Calculations on rhombohedral SrSn$_{3}$S$_{4}$ (R-3m) with DFT (PBEsol) yield a Hill shear modulus of 31.89 GPa, an aggregate Young's modulus Y (VRH) of 81.11 GPa, an elastic tensor component C$_{11}$ of 98.53 GPa, an elastic tensor component C$_{12}$ of 32.06 GPa, an elastic tensor component C$_{13}$ of 46.22 GPa and an elastic tensor component C$_{33}$ of 86.37 GPa.
With PET-OMat-S (machine-learned potential), we obtain for orthorhombic Ti$_{3}$VSi$_{4}$ (Pmmm) a Hill shear modulus of 45.29 GPa, an aggregate Young's modulus Y (VRH) of 122.6 GPa, a ν (Hill average) of 0.354, a longitudinal acoustic velocity (polycrystalline average) of 6.684 km/s, a speed of sound (shear waves, polycrystal) of 3.181 km/s and a Debye temperature from elastic wave velocities of 439.6 K.
With PET-OMat-S (machine-learned potential), we obtain for tetragonal Mg$_{5}$PdIn (P4/mmm) a Hill shear modulus of 22.14 GPa, an aggregate Young's modulus Y (VRH) of 57.75 GPa, an elastic tensor component C$_{11}$ of 80.06 GPa, an elastic tensor component C$_{12}$ of 27.91 GPa, an elastic tensor component C$_{13}$ of 40.92 GPa and an elastic tensor component C$_{33}$ of 62.27 GPa.
Calculations on tetragonal CsKGa$_{2}$Pb$_{2}$ (P4mm) with SevenNet-0 (machine-learned potential) yield a Hill shear modulus of 6.61 GPa, an aggregate Young's modulus Y (VRH) of 17.57 GPa, an elastic tensor component C$_{11}$ of 29.58 GPa, an elastic tensor component C$_{12}$ of 16.39 GPa, an elastic tensor component C$_{13}$ of 12.12 GPa and an elastic tensor component C$_{33}$ of 19.35 GPa.